At the r²SCAN+rVV10 level, a free-standing (100) film of 7 cation layers cut from monoclinic (P21/c) ZrO2 (bare) (remark: not checked against measurements) shows a surface stress f along the 5.23 Å cell axis (f > 0 for tension) of 1.77 N/m, a τ⊥ (surface stress normal to the 5.23 Å cell edge, tension positive) of 1.48 N/m and a magnitude of the shear component of the surface stress along the 5.23 Å axis of 2.48 N/m.